{"compound": "bare amorphous HfO2", "system": "reaction MoO2Cl2 → MoO2Cl* + Cl* at a full inhibitor layer of aniline (bound by aniline → C6H6N* + H*; 1.7 per nm²), less one molecule per cell,, 1.19 nm² cell, gas at 10 Pa", "method": "transition-state theory on r²SCAN+rVV10", "remark": "not checked against measurements; an upper limit; one patch of a glass that a learned potential made; the reference layer relaxed to a lower form; with estimated vibrations", "log10 of the net rate per site in s⁻¹ at 250 °C, for this reaction in the absence of competing ones": 4.2, "log10 of the net rate per site in s⁻¹ at 400 °C, for this reaction in the absence of competing ones": 4.2, "log10 of the net rate per site in s⁻¹ at 550 °C, for this reaction in the absence of competing ones": 3.8}
{"compound": "clean (110) facet of Mo", "system": "reaction Al(iBu)3 → Al(iBu)2* + iBu* (Al(iBu)3 = triisobutylaluminium) at a full inhibitor layer of butanethiol (bound by BuSH → C4H9S* + ½ H2; 5.9 per nm²), 1.54 nm² cell, gas at 10 Pa", "method": "transition-state theory on optB88-vdW//r²SCAN+rVV10", "remark": "not checked against measurements; a surface atom is drawn up, over an unknown barrier; from a constrained structure, not a true saddle; its electronic state is in doubt; the final products' energy is unknown; the inhibitors move aside, over an unknown barrier; with estimated vibrations", "log10 of the net rate per site in s⁻¹ at 150 °C, for this reaction in the absence of competing ones": -92.6, "log10 of the net rate per site in s⁻¹ at 250 °C, for this reaction in the absence of competing ones": -75.6, "log10 of the net rate per site in s⁻¹ at 350 °C, for this reaction in the absence of competing ones": -64.0}
{"compound": "clean (0001) facet of Ru", "system": "reaction [C7H18NSi]* + Ru(EtCp)2 → EtCp* + [C7H18NSi]Ru(EtCp)* (Ru(EtCp)2 = bis(ethylcyclopentadienyl)ruthenium) at a full inhibitor layer of (diethylamino)trimethylsilane (bound by SiMe3(NEt2) → SiC7H18N* + ½ H2; 1.9 per nm²), 1.57 nm² cell, gas at 10 Pa", "method": "transition-state theory on r²SCAN+rVV10", "remark": "not checked against measurements; from a constrained structure, not a true saddle; the final products' energy is unknown; with estimated vibrations", "log10 of the net rate per site in s⁻¹ at 150 °C, for this reaction in the absence of competing ones": -50.9, "log10 of the net rate per site in s⁻¹ at 250 °C, for this reaction in the absence of competing ones": -41.5, "log10 of the net rate per site in s⁻¹ at 350 °C, for this reaction in the absence of competing ones": -35.0}
{"compound": "bare TiN(100) surface", "system": "reaction Mo(CO)6 → Mo(CO)5* + CO* at a full inhibitor layer of pyridine (bound by pyridine → C5H4N* + ½ H2; 4.5 per nm²), 1.78 nm² cell, gas at 10 Pa", "method": "transition-state theory on optB88-vdW//r²SCAN+rVV10", "remark": "not checked against measurements; from a constrained structure, not a true saddle; its electronic state is in doubt; the final products' energy is unknown; the inhibitors move aside, over an unknown barrier; with estimated vibrations", "log10 of the net rate per site in s⁻¹ at 150 °C, for this reaction in the absence of competing ones": -47.6, "log10 of the net rate per site in s⁻¹ at 250 °C, for this reaction in the absence of competing ones": -38.9, "log10 of the net rate per site in s⁻¹ at 350 °C, for this reaction in the absence of competing ones": -33.0}
{"compound": "bare Cu(111)", "system": "reaction AlEt3 → AlEt2* + Et* (AlEt3 = triethylaluminium) at a full inhibitor layer of aniline (bound by aniline → C6H6N* + ½ H2; 5.4 per nm²), less one molecule per cell,, 1.48 nm² cell, gas at 10 Pa", "method": "transition-state theory on r²SCAN+rVV10", "remark": "not checked against measurements; from a constrained structure, not a true saddle; the final products' energy is unknown; with estimated vibrations", "log10 of the net rate per site in s⁻¹ at 150 °C, for this reaction in the absence of competing ones": -29.5, "log10 of the net rate per site in s⁻¹ at 250 °C, for this reaction in the absence of competing ones": -24.2, "log10 of the net rate per site in s⁻¹ at 350 °C, for this reaction in the absence of competing ones": -20.6}
{"compound": "amorphous Ta2O5 with 4.7 OH/nm² after ruthenocene reacts as O-H* + RuCp2 → O-Ru(C5H5)* + CpH", "system": "reaction Ru(C5H5)* + H2 → RuH(C5H5)* + H* (with that H on an atom that held the fragment), 1.27 nm² cell, gas at 10 Pa", "method": "transition-state theory on optB88-vdW//r²SCAN+rVV10", "remark": "not checked against measurements; a bond of the adsorbed molecule is much longer than in the gas; one patch of a glass that a learned potential made; the adsorbed and transition states count from slightly different forms of the surface; the product can fall back, so it assumes a further step that takes 1 s; the slab has a lower form", "log10 of the net rate per site in s⁻¹ at 150 °C, for this reaction in the absence of competing ones": -12.9, "log10 of the net rate per site in s⁻¹ at 250 °C, for this reaction in the absence of competing ones": -12.5, "log10 of the net rate per site in s⁻¹ at 350 °C, for this reaction in the absence of competing ones": -12.1, "log10 of the net rate per site in s⁻¹ at 450 °C, for this reaction in the absence of competing ones": -11.9}
{"compound": "silicon (100)-(2×1) surface in which every dimer carries one NH2 group and one hydrogen atom (NH2 always on the same side of the row)", "system": "reaction N-H* + HfCl4 → N-HfCl3* + HCl at a full inhibitor layer of butanethiol (bound by BuSH + NH2* → C4H9S* + NH3; 3.4 per nm²), less one molecule per cell,, 1.18 nm² cell, gas at 10 Pa", "method": "transition-state theory on ωB97M-V//r²SCAN+rVV10", "remark": "not checked against measurements; from a constrained structure, not a true saddle; with estimated vibrations", "log10 of the net rate per site in s⁻¹ at 150 °C, for this reaction in the absence of competing ones": -5.1, "log10 of the net rate per site in s⁻¹ at 250 °C, for this reaction in the absence of competing ones": -1.4, "log10 of the net rate per site in s⁻¹ at 350 °C, for this reaction in the absence of competing ones": -0.3}
{"compound": "amorphous SiO2 surface bearing 4.1 OH groups per nm²", "system": "reaction O-H* + HfCl4 → O-HfCl3* + HCl at a full inhibitor layer of phenol (bound by phenol + OH* → C6H5O* + H2O; 4.1 per nm²), less one molecule per cell,, 1.45 nm² cell, gas at 10 Pa", "method": "transition-state theory on optB88-vdW//r²SCAN+rVV10", "remark": "not checked against measurements; one patch of a glass that a learned potential made; the slab has a lower form; with estimated vibrations", "log10 of the net rate per site in s⁻¹ at 150 °C, for this reaction in the absence of competing ones": -8.1, "log10 of the net rate per site in s⁻¹ at 250 °C, for this reaction in the absence of competing ones": -6.8, "log10 of the net rate per site in s⁻¹ at 350 °C, for this reaction in the absence of competing ones": -5.9}
{"compound": "AlN(0001), with NH2 on three in four of the top Al atoms and NH3 on the rest, carrying the product of Mo(MeCp)(CO)2(NO) → Mo(MeCp)(CO)(NO)* + CO", "system": "reaction Mo(MeCp)(CO)(NO)* + H2 → MoH(CO)(NO)* + MeCpH, 1.00 nm² cell, gas at 10 Pa", "method": "transition-state theory on rev-vdW-DF2//r²SCAN+rVV10", "remark": "not checked against measurements; other bonds change too; the adsorbed and transition states count from slightly different forms of the surface; the polar slab has an unscreened field; the reference surface relaxed to a lower form", "log10 of the net rate per site in s⁻¹ at 150 °C, for this reaction in the absence of competing ones": -13.8, "log10 of the net rate per site in s⁻¹ at 250 °C, for this reaction in the absence of competing ones": -10.5, "log10 of the net rate per site in s⁻¹ at 350 °C, for this reaction in the absence of competing ones": -8.3, "log10 of the net rate per site in s⁻¹ at 450 °C, for this reaction in the absence of competing ones": -6.7}
{"compound": "amorphous WO3 with 4.1 OH per nm² (a model of tungsten's native oxide), carrying the product of O-H* + Ru(acac)3 → O-Ru(acac)2* + Hacac", "system": "reaction Ru(acac)2* + H2 → RuH(acac)* + Hacac, 1.46 nm² cell, gas at 10 Pa", "method": "transition-state theory on r²SCAN+rVV10", "remark": "not checked against measurements; an approximate top, which may be no true saddle; an unconfirmed saddle; one patch of a glass that a learned potential made; the precursor's own reaction is doubtful; with estimated vibrations", "log10 of the net rate per site in s⁻¹ at 150 °C, for this reaction in the absence of competing ones": -13.6, "log10 of the net rate per site in s⁻¹ at 250 °C, for this reaction in the absence of competing ones": -10.4, "log10 of the net rate per site in s⁻¹ at 350 °C, for this reaction in the absence of competing ones": -8.2, "log10 of the net rate per site in s⁻¹ at 450 °C, for this reaction in the absence of competing ones": -6.6}
{"compound": "unpassivated (111)-oriented CoSi2 with a terminal Si-Co-Si trilayer", "system": "reaction MoCl5 → MoCl4* + Cl* at a full inhibitor layer of butanethiol (bound by BuSH → C4H9S* + H*; 3.6 per nm²), 1.10 nm² cell, gas at 10 Pa", "method": "transition-state theory on rev-vdW-DF2//r²SCAN+rVV10", "remark": "not checked against measurements; a product has no bond to the surface, and might desorb; each molecule is taken to wait as the bound ion; from a constrained structure, not a true saddle; the adsorbed precursor is ionized, so this holds only at about one per cell; the product can fall back, so it assumes a further step that takes 1 s; with estimated vibrations", "log10 of the net rate per site in s⁻¹ at 250 °C, for this reaction in the absence of competing ones": -3.4, "log10 of the net rate per site in s⁻¹ at 400 °C, for this reaction in the absence of competing ones": -5.4, "log10 of the net rate per site in s⁻¹ at 550 °C, for this reaction in the absence of competing ones": -7.0}
{"compound": "clean (110) facet of W", "system": "reaction C8H20NSi* + H2O → SiMe2(nBu)(NMe2) + OH* at a full inhibitor layer of butyl(dimethylamino)dimethylsilane (bound by SiMe2(nBu)(NMe2) → SiC8H20N* + ½ H2; 2.0 per nm²), 1.48 nm² cell, gas at 10 Pa", "method": "transition-state theory on optB88-vdW//r²SCAN+rVV10", "remark": "r2SCAN+rVV10 missed its lab check on layers' densities and losses; a higher saddle may lie on the way; the loss may only thin the layer", "log10 of the net rate per site in s⁻¹ at 150 °C, for this reaction in the absence of competing ones": -5.1, "log10 of the net rate per site in s⁻¹ at 250 °C, for this reaction in the absence of competing ones": -4.0, "log10 of the net rate per site in s⁻¹ at 350 °C, for this reaction in the absence of competing ones": -3.2, "log10 of the net rate per site in s⁻¹ at 450 °C, for this reaction in the absence of competing ones": -2.6}
{"compound": "amorphous TiO2 surface bearing 4.1 OH groups per nm²", "system": "reaction Ru(acac)2(CO)2 → Ru(acac)(CO)2* + acac* (Ru(acac)2(CO)2 = bis(acetylacetonato)dicarbonylruthenium), 1.46 nm² cell, gas at 10 Pa", "method": "transition-state theory on ωB97M-V//r²SCAN+rVV10", "remark": "r2SCAN+rVV10 missed its lab check on sticking probabilities; a lower, reacted state exists; one patch of a glass that a learned potential made; the product can fall back, so it assumes a further step that takes 1 s; the saddle may be that of another motion", "log10 of the net rate per site in s⁻¹ at 150 °C, for this reaction in the absence of competing ones": -4.5, "log10 of the net rate per site in s⁻¹ at 250 °C, for this reaction in the absence of competing ones": -6.9, "log10 of the net rate per site in s⁻¹ at 350 °C, for this reaction in the absence of competing ones": -8.6, "log10 of the net rate per site in s⁻¹ at 450 °C, for this reaction in the absence of competing ones": -9.8}
{"compound": "amorphous MoO3 with 4.1 OH per nm² (a model of molybdenum's native oxide), carrying the product of Mo(MeCp)(CO)2(NO) → Mo(MeCp)(CO)(NO)* + CO", "system": "reaction Mo(MeCp)(CO)(NO)* + H2 → MoH(CO)(NO)* + MeCpH, 1.46 nm² cell, gas at 10 Pa", "method": "transition-state theory on HSE06-D3(BJ)//r²SCAN+rVV10", "remark": "not checked against measurements; a higher saddle may lie on the way; a lower path may exist; a spin crossing wasn't calculated; its electronic state is in doubt; one patch of a glass that a learned potential made; the precursor's own reaction is doubtful", "log10 of the net rate per site in s⁻¹ at 150 °C, for this reaction in the absence of competing ones": -14.3, "log10 of the net rate per site in s⁻¹ at 250 °C, for this reaction in the absence of competing ones": -10.9, "log10 of the net rate per site in s⁻¹ at 350 °C, for this reaction in the absence of competing ones": -8.6, "log10 of the net rate per site in s⁻¹ at 450 °C, for this reaction in the absence of competing ones": -6.9}
{"compound": "bare tetragonal W2N(001), β-Mo2N-type", "system": "reaction HfCl4 → HfCl3* + Cl*, 1.46 nm² cell, gas at 10 Pa", "method": "transition-state theory on optB88-vdW//r²SCAN+rVV10", "remark": "r2SCAN+rVV10 missed its lab check on sticking probabilities; a structure isn't fully relaxed; its electronic state is in doubt; the product can fall back, so it assumes a further step that takes 1 s; the slab has a lower form", "log10 of the net rate per site in s⁻¹ at 150 °C, for this reaction in the absence of competing ones": -7.4, "log10 of the net rate per site in s⁻¹ at 250 °C, for this reaction in the absence of competing ones": -5.8, "log10 of the net rate per site in s⁻¹ at 350 °C, for this reaction in the absence of competing ones": -4.8, "log10 of the net rate per site in s⁻¹ at 450 °C, for this reaction in the absence of competing ones": -4.0}
{"compound": "clean NiSi(010) (Pnma setting, b the shortest axis)", "system": "reaction Hf(NMe2)4 → C8H23HfN4* + H* (by C-H scission; Hf(NMe2)4 = tetrakis(dimethylamido)hafnium) at a full inhibitor layer of aniline (bound by aniline → C6H6N* + H*; 2.7 per nm²), less one molecule per cell,, 1.13 nm² cell, gas at 10 Pa", "method": "transition-state theory on rev-vdW-DF2//r²SCAN+rVV10", "remark": "not checked against measurements; an unconfirmed saddle; assumes that the H is carried off; the slab has a lower form; with estimated vibrations", "log10 of the net rate per site in s⁻¹ at 150 °C, for this reaction in the absence of competing ones": -12.4, "log10 of the net rate per site in s⁻¹ at 250 °C, for this reaction in the absence of competing ones": -11.6, "log10 of the net rate per site in s⁻¹ at 350 °C, for this reaction in the absence of competing ones": -11.1}
{"compound": "clean (0001) facet of Co", "system": "reaction Co(CO)3(NO) → Co(CO)2(NO)* + CO*, 0.84 nm² cell, gas at 10 Pa", "method": "transition-state theory on rev-vdW-DF2//r²SCAN+rVV10", "remark": "this method missed its lab check on sticking probabilities; the product can fall back, so it assumes a further step that takes 1 s", "log10 of the net rate per site in s⁻¹ at 150 °C, for this reaction in the absence of competing ones": 0.6, "log10 of the net rate per site in s⁻¹ at 250 °C, for this reaction in the absence of competing ones": 0.6, "log10 of the net rate per site in s⁻¹ at 350 °C, for this reaction in the absence of competing ones": 0.5, "log10 of the net rate per site in s⁻¹ at 450 °C, for this reaction in the absence of competing ones": 0.5}
{"compound": "bare NiAl(110)", "system": "reaction HfCp(NMe2)3 → Hf(C5H5)(NMe2)2* + NMe2* (HfCp(NMe2)3 = (cyclopentadienyl)tris(dimethylamido)hafnium), 0.92 nm² cell, gas at 10 Pa", "method": "transition-state theory on rev-vdW-DF2//r²SCAN+rVV10", "remark": "this method missed its lab check on sticking probabilities; crowded by its periodic images; the product can fall back, so it assumes a further step that takes 1 s; the saddle may be that of another motion", "log10 of the net rate per site in s⁻¹ at 150 °C, for this reaction in the absence of competing ones": -9.5, "log10 of the net rate per site in s⁻¹ at 250 °C, for this reaction in the absence of competing ones": -11.3, "log10 of the net rate per site in s⁻¹ at 350 °C, for this reaction in the absence of competing ones": -12.5, "log10 of the net rate per site in s⁻¹ at 450 °C, for this reaction in the absence of competing ones": -13.4}
{"compound": "pristine Si0.5Ge0.5(100) with tilted dimers in a p(2×2) arrangement", "system": "reaction SiCl4 → SiCl3* + Cl*, 1.22 nm² cell, gas at 10 Pa", "method": "transition-state theory on HSE06-D3(BJ)//r²SCAN+rVV10", "remark": "r2SCAN+rVV10 missed its lab check on sticking probabilities; a lower path may exist; one random arrangement of the alloy; the product may have a lower form; the saddle covers only part of the step", "log10 of the net rate per site in s⁻¹ at 350 °C, for this reaction in the absence of competing ones": 1.7, "log10 of the net rate per site in s⁻¹ at 450 °C, for this reaction in the absence of competing ones": 1.6}
{"compound": "bare TiC(100) surface", "system": "reaction Ru(EtCp)2 → Ru(EtCp)* + EtCp* (Ru(EtCp)2 = bis(ethylcyclopentadienyl)ruthenium), 1.21 nm² cell, gas at 10 Pa", "method": "transition-state theory on optB88-vdW//r²SCAN+rVV10", "remark": "r2SCAN+rVV10 missed its lab check on sticking probabilities; a structure isn't fully relaxed; crowded by its periodic images; with estimated vibrations", "log10 of the net rate per site in s⁻¹ at 150 °C, for this reaction in the absence of competing ones": -12.9, "log10 of the net rate per site in s⁻¹ at 250 °C, for this reaction in the absence of competing ones": -10.7, "log10 of the net rate per site in s⁻¹ at 350 °C, for this reaction in the absence of competing ones": -9.1, "log10 of the net rate per site in s⁻¹ at 450 °C, for this reaction in the absence of competing ones": -8.2}
{"compound": "bare cubic TaN(100), distorted", "system": "reaction Ru(acac)3 → Ru(acac)2* + acac* (Ru(acac)3 = tris(acetylacetonato)ruthenium), 1.54 nm² cell, gas at 10 Pa", "method": "transition-state theory on rev-vdW-DF2//r²SCAN+rVV10", "remark": "this method missed its lab check on sticking probabilities; a structure isn't fully relaxed; crowded by its periodic images; from a constrained structure, not a true saddle; its electronic state is in doubt; the adsorbed molecule has a nearly broken bond; the ideal slab's distortion is peculiar to this cell; with estimated vibrations", "log10 of the net rate per site in s⁻¹ at 150 °C, for this reaction in the absence of competing ones": 4.1, "log10 of the net rate per site in s⁻¹ at 250 °C, for this reaction in the absence of competing ones": 4.1, "log10 of the net rate per site in s⁻¹ at 350 °C, for this reaction in the absence of competing ones": 4.0, "log10 of the net rate per site in s⁻¹ at 450 °C, for this reaction in the absence of competing ones": 4.0}
{"compound": "amorphous Al2O3 with 7.2 OH per nm²", "system": "reaction O-H* + WF6 → O-WF5* + HF at a full inhibitor layer of (dimethylamino)trimethylsilane (bound by SiMe3(NMe2) + H* → SiC3H9* + C2H7N; 2.7 per nm²), 1.11 nm² cell, gas at 10 Pa", "method": "transition-state theory on r²SCAN+rVV10", "remark": "not checked against measurements; one patch of a glass that a learned potential made; the slab has a lower form; with estimated vibrations", "log10 of the net rate per site in s⁻¹ at 250 °C, for this reaction in the absence of competing ones": -10.1, "log10 of the net rate per site in s⁻¹ at 400 °C, for this reaction in the absence of competing ones": -8.0, "log10 of the net rate per site in s⁻¹ at 550 °C, for this reaction in the absence of competing ones": -6.6}
{"compound": "amorphous Si3N4 film surface with NH2 and NH site densities of 4.3 and 4.3 nm⁻², respectively", "system": "reaction N-H* + MoCl5 → N-MoCl4* + HCl at a full inhibitor layer of butyltrihydroxysilane (bound by Si(nBu)(OH)3 + NH2* → SiC4H11O3* + NH3; 3.4 per nm²), 1.16 nm² cell, gas at 10 Pa", "method": "transition-state theory on r²SCAN+rVV10", "remark": "not checked against measurements; a higher saddle may lie on the way; from a constrained structure, not a true saddle; its edge-sharing tetrahedra may be unusually reactive; its electronic state is in doubt; one patch of a glass that a learned potential made; the separated products may be too high; the slab has a lower form; with estimated vibrations", "log10 of the net rate per site in s⁻¹ at 250 °C, for this reaction in the absence of competing ones": -23.5, "log10 of the net rate per site in s⁻¹ at 400 °C, for this reaction in the absence of competing ones": -18.7, "log10 of the net rate per site in s⁻¹ at 550 °C, for this reaction in the absence of competing ones": -15.7}